First-principles data

| formula | space group | system | method | remark | result |
|---|---|---|---|---|---|
| CdTe | - | H–vacancy defect pair (H_i–v_Cd), charge +1, Cs symmetry, local vibrational mode: the 2nd highest of 3 found about its light atoms, a bend or wag of H across its bond to Te | RPBE at r²SCAN's lattice | - | harmonic frequency calculated in the 64-atom host supercell with one k-point 376 cm⁻¹ |
| amorphous InGaZnO4 of low density (4.75 g/cm³) | - | In atom (neighbours O at 2.08, 2.09, 2.10, 2.20 and 2.27 Å; nearest metal Zn at 3.04 Å; 4.8 Å from the defect) at an O vacancy holding one H (charge 0; as H on metal; the missing O was bonded to 2 In and 1 Ga; nearest metals Ga at 1.8 Å, In at 2.3 Å, Zn at 2.9 Å, In at 3.0 Å and Ga at 3.1 Å) | LAK on r²SCAN geometries | a learned potential made the glass; this form is never the stable one in HSE06 | spin-up minus spin-down s-electron count in the atomic PAW sphere 0.006 electrons; atomic p spin population (PAW sphere) 0.003 electrons; d contribution to the atomic spin moment inside the PAW sphere 0.000 electrons |
| reaction NiCp(NO)(g) → Ni(s) + 5/2 C2H2(g) + NO(g) | - | - | rev-vdW-DF2 | this method missed its lab check, putting depositions too far uphill | reaction energy from total electronic energies 6.28 eV; thermodynamic driving force as ΔG of reaction at 200 °C, each gas at 1 bar 4.02 eV; thermodynamic driving force as ΔG of reaction at 300 °C, each gas at 1 bar 3.60 eV; thermodynamic driving force as ΔG of reaction at 400 °C, each gas at 1 bar 3.18 eV |
| the aqueous cleavage of the Si-O bond of SiF3-OSi(OH)3 (a cluster model of SiO2) by HF2⁻ | - | 2 further explicit waters, etchant at 1 mol/L, associative path | PBE0-D3(BJ)/SMD//B3LYP-D4 | this method missed its lab check; the change with temperature is unreliable | log10 of the Eyring rate constant per bond (s⁻¹) at 80 °C and 1 M etchant 7.6 |
| amorphous indium zinc oxide with an atomic In:Zn ratio of 1:3 | - | O atom (bonded to 4 Zn at 1.94 to 2.04 Å), pristine, quenched model 7 | r²SCAN with semicore states | such values missed their lab check; a learned potential made the glass | ¹⁷O quadrupolar coupling constant C_Q -1.62 MHz |
| hydroxylated (-111) face of monoclinic-phase ZrO2 bearing 4.5 bridging OH groups per square nanometer | - | surface Zr atom (bonded to 6 O, and to N of the adsorbate; 1.6 Å below the adsorbate-free surface's top heavy atom) beside intact adsorbed 1,2,4-triazole, surface coverage 0.75 nm⁻² | PBEsol ΔSCF on r²SCAN+rVV10 geometries | its lab check passed, but had no case like this; less sure for a transition metal in a compound | XPS chemical shift of Zr 3d5/2 from the substrate component -0.21 eV |
| GaN in the P63mc structure containing 6.1×10²⁰ tin impurities per cubic centimeter on 1.39% of the nitrogen lattice positions | - | without spin-orbit coupling, periodic arrangement of neutral dopant atoms, undoped bulk r2SCAN cell dimensions | TASK on r²SCAN geometries | not checked against measurements | computed dopant-induced band-gap change ΔE_g between host-derived band edges 0.090 eV |
| non-crystalline Ga2O3 | - | O atom (of a hydroxyl; neighbours Ga at 1.87 Å (which has 4 O), Ga at 1.98 Å (5 O); H at 0.967 Å; 0.97 Å from the defect) at interstitial H (charge +1; as a hydroxyl; nearest metals Ga at 2.4 Å, Ga at 2.4 Å, Ga at 2.8 Å, Ga at 3.0 Å and Ga at 3.3 Å), broadening = 1 eV, energy calibrated to expt. ZnO peak | r²SCAN with a full core hole | not checked against measurements; a learned potential made the glass | O K-edge XANES peak height (absolute cross section, peak 1 of 3) 1.55 Mb; maximum cross-section σ_max of O K-edge absorption peak 2 of 3 0.97 Mb; O K-edge absorption cross section at the 3rd of 3 peaks 0.76 Mb |
| clean Ru(0001) | - | band of the symmetric Ru-N stretch of N bonded to two C and two Ru (mixed with the motion of the slab's own bonds; one mode per cell) at the reacting site before the step NMe2* → MeN=CH2* + H* (earlier: NMe2 is adsorbed alone), cell area 1.0 nm² | GGA-PBEsol | - | bond length averaged over the stretching bonds 2.118 Å |
| sulfur-doped AlAs (F-43m) with a dopant concentration of 3.4×10²⁰ atoms/cm³ (1.56% of the arsenic replaced) | - | without spin-orbit coupling, periodic arrangement of neutral dopant atoms, undoped bulk r2SCAN cell dimensions | TASK on r²SCAN geometries | not checked against measurements | rigid-band Fermi level above the CBM of the pristine host at the same electron density 0.231 eV; Fermi-level DOS of the undoped crystal in the rigid-band approximation (RBA) at the same electron density n 2.4e+21 per eV per cm³ |
| saddle-point configuration for an inward O hop at the (Co,Si)-terminated CoSi(100) surface | - | weakest-bound O_ads of 8 per cell (10.3 atoms nm⁻²), between its minimum-energy sites on the surface and in the first 2.15 Å below, coadsorbates staying on the surface | rev-vdW-DF2 | the highest saddle may be that of a move along the surface; the saddle leads to a state with another adatom moved | ν_⊥(O) (lower of two modes perpendicular to the path, fixed host) 326 cm⁻¹; upper transverse-mode frequency of oxygen in the rigid-lattice approximation 579 cm⁻¹ |
| single Al atom adsorbed at an A-type, square-microfaceted step of Re(0001) | - | - | transition-state theory on r²SCAN+rVV10 | this method missed its lab check on barriers | per-path rate constant for adatom hopping on the terrace at 25 °C 1.5e+10 s⁻¹; per-path rate constant for adatom hopping on the terrace at 100 °C 4.5e+10 s⁻¹; per-path rate constant for adatom hopping on the terrace at 250 °C 1.5e+11 s⁻¹ |
| quartz (SiO2) | P3221 | Hg-for-Si substitution (Hg_Si), charge +1, spin 3/2, about C1 symmetry, nucleus: O with 1 Si at 1.67 Å, with the most spin, mean of 2 alike | r²SCAN on HSE06 geometries | a lower, rearranged state exists; the ground state is unsure | oxygen-17 quadrupole coupling constant (QCC) -14.3 MHz; spin density integrated over the atom's Voronoi cell 0.864 electrons |
| amorphous indium zinc oxide with an atomic In:Zn ratio of 2:1 | - | O atom (neighbours In at 2.15 Å (which has 6 O), In at 2.16 Å (5 O), In at 2.22 Å (6 O), Zn at 2.39 Å (5 O)), pristine, quenched model 5 | r²SCAN ΔSCF | not checked against measurements; a learned potential made the glass | core-electron binding energy shift ΔCEBE of O 1s from the O mean in the defect-free film -0.44 eV |
| Ge | Fd-3m | ordered alloy with P on 1 of 16 Ge sites, cell formula Ge15P, SG R3m, charge 0, tensile axis [111], other σ_ij = 0 | r²SCAN | - | separation of the germanium–phosphorus neighbours most extended by the load at 0% applied tensile strain 2.453 Å; separation of the germanium–phosphorus neighbours most extended by the load at 1% applied tensile strain 2.468 Å; separation of the germanium–phosphorus neighbours most extended by the load at 2.5% applied tensile strain 2.501 Å; separation of the germanium–phosphorus neighbours most extended by the load at 5% applied tensile strain 2.566 Å; separation of the germanium–phosphorus neighbours most extended by the load at 7.5% applied tensile strain 2.654 Å; separation of the germanium–phosphorus neighbours most extended by the load at 10% applied tensile strain 2.754 Å |
| second transition state in the aqueous cleavage of the Si-H bond of SiH2(OH)-H by HF2⁻ | - | 3 further explicit waters, etchant at 1 mol/L, associative path; at this point: Si-H breaks and H transfer | B3LYP-D4/C-PCM | - | Si(central)–H(leaving) bond length 1.794 Å; magnitude of the unstable-mode frequency 536 cm⁻¹ |